Computed values

With r2SCAN-L, we obtain for ordered Ba0.75Sr0.25Mg (No. 123) (under uniaxial strain of +1.5% in the [001] direction) a DOS near E_F (about ±0.2 eV) of 0.909 states/eV per atom.
With MS0, we obtain for RuPd3Ge2Si2 (No. 99) (+0.75% biaxial strain parallel to (001)) a DOS near E_F (about ±0.2 eV) of 0.194 states/eV per atom, a spin polarization near the Fermi level of 14.85 % and a max. atomic spin moment m_s of 0.567 Bohr magnetons.
With LDA (VWN), we obtain for Sn2Te3 (R-3m) a DOS near E_F (about ±0.2 eV) of 0.541 states/eV per atom.
Calculations on VTe2 (P63mc) with rSCAN yield a DOS near E_F (about ±0.2 eV) of 0.695 states/eV per atom, a spin polarization near the Fermi level of 75.48 % and a max. atomic spin moment m_s of 1.598 Bohr magnetons.
Calculations on β-tin (No. 141) (under uniaxial strain of +1.2% in the [001] direction) with SG4 yield a DOS near E_F (about ±0.2 eV) of 0.460 states/eV per atom, a mean carrier speed at the Fermi energy of 12.87 10⁵ m/s, an E_strained − E_unstrained of 0.717 meV/atom and an axial stress under uniaxial loading (tensile positive) of 0.868 GPa.
Calculations on Ba2Zr2N5 (No. 123) with SCAN yield a DOS near E_F (about ±0.2 eV) of 0.621 states/eV per atom.
With DFT-LDA, we obtain for PtRu (No. 166) a DOS near E_F (about ±0.2 eV) of 1.423 states/eV per atom, a mean carrier speed at the Fermi energy of 4.326 10⁵ m/s, a polycrystalline shear modulus in the Voigt-Reuss-Hill approximation of 165.5 GPa, a Young's modulus (Voigt–Reuss–Hill average) of 427.4 GPa, a second-order elastic constant C11 of 562.7 GPa and a second-order elastic constant C12 of 254.5 GPa.
With HSE, we obtain for fluorite-type PtSn2 (No. 225) (+0.75% biaxial strain parallel to (111)) a DOS near E_F (about ±0.2 eV) of 0.275 states/eV per atom, a mean carrier speed at the Fermi energy of 10.52 10⁵ m/s, an E_strained − E_unstrained of 1.196 meV/atom and an average in-plane stress (tensile positive) of 1.136 GPa.
Calculations on Gd3NiAl3Ge2 (No. 189) with r²SCAN yield a DOS near E_F (about ±0.2 eV) of 0.353 states/eV per atom, a spin polarization near the Fermi level of 9.06 % and a max. atomic spin moment m_s of 6.882 Bohr magnetons.
With rSCAN, we obtain for A15 trivanadium silicide (No. 223) (+2.25% shear, axes [110] and [001]) a DOS near E_F (about ±0.2 eV) of 1.427 states/eV per atom.
Calculations on RuCu3Al4 (No. 123) with r²SCAN yield a DOS near E_F (about ±0.2 eV) of 0.347 states/eV per atom, a polycrystalline shear modulus in the Voigt-Reuss-Hill approximation of 62.80 GPa, a Young's modulus (Voigt–Reuss–Hill average) of 166.1 GPa, a second-order elastic constant C11 of 274.8 GPa, a second-order elastic constant C12 of 51.39 GPa and a second-order elastic constant C13 of 139.3 GPa.
Calculations on Cd4Pd2GaAl (P-6m2) with r²SCAN yield a DOS near E_F (about ±0.2 eV) of 0.214 states/eV per atom.
Calculations on PtCoO2 (No. 166) (under uniaxial strain of -1.5% in the [0001] direction) with WC yield a DOS near E_F (about ±0.2 eV) of 0.140 states/eV per atom.
Calculations on Ru9Ni (No. 187) with WC yield a DOS near E_F (about ±0.2 eV) of 0.917 states/eV per atom.
Calculations on LaAu3Al2 (No. 191) with HSE yield a DOS near E_F (about ±0.2 eV) of 0.361 states/eV per atom.
With HSE, we obtain for Fe6IrSi (R-3m) a DOS near E_F (about ±0.2 eV) of 0.214 states/eV per atom, a spin polarization near the Fermi level of 8.52 % and a max. atomic spin moment m_s of 3.365 Bohr magnetons.
Calculations on Cu7Ag (No. 187) with OFR2 yield a DOS near E_F (about ±0.2 eV) of 0.350 states/eV per atom.
With DFT-LDA, we obtain for TiMnCoPt (No. 47) a DOS near E_F (about ±0.2 eV) of 0.925 states/eV per atom, a mean carrier speed at the Fermi energy of 3.560 10⁵ m/s, a spin polarization near the Fermi level of -23.58 % and a max. atomic spin moment m_s of 1.871 Bohr magnetons.
With HSEsol, we obtain for Nb2MoGe2 (No. 127) a DOS near E_F (about ±0.2 eV) of 0.451 states/eV per atom, a polycrystalline shear modulus in the Voigt-Reuss-Hill approximation of 118.5 GPa, a Young's modulus (Voigt–Reuss–Hill average) of 301.3 GPa, a second-order elastic constant C11 of 371.7 GPa, a second-order elastic constant C12 of 162.2 GPa and a second-order elastic constant C13 of 152.9 GPa.
Calculations on Ba3Ga2Ge2 (Immm) (-2.4% biaxial strain in the (001) plane) with GGA-PBEsol yield a DOS near E_F (about ±0.2 eV) of 0.510 states/eV per atom, an E_strained − E_unstrained of 8.836 meV/atom and an average in-plane stress (tensile positive) of -1.936 GPa.
With GGA-PBEsol, we obtain for BaPd2Ga (No. 166) (-1% biaxial strain parallel to (0001)) a DOS near E_F (about ±0.2 eV) of 0.464 states/eV per atom, a mean carrier speed at the Fermi energy of 5.056 10⁵ m/s, an E_strained − E_unstrained of 2.106 meV/atom and an average in-plane stress (tensile positive) of -1.352 GPa.
With WC, we obtain for germanium ditelluride (No. 140) a DOS near E_F (about ±0.2 eV) of 0.304 states/eV per atom.
With WC, we obtain for Mg2Sc2Li (No. 139) (+2% biaxial strain parallel to (100)) a DOS near E_F (about ±0.2 eV) of 1.084 states/eV per atom.
With r2SCAN+rVV10, we obtain for Ta3NbW2Co2 (No. 25) (remark: doubtful: a missing or small moment may come from starting with too little spin, or none) a DOS near E_F (about ±0.2 eV) of 0.840 states/eV per atom.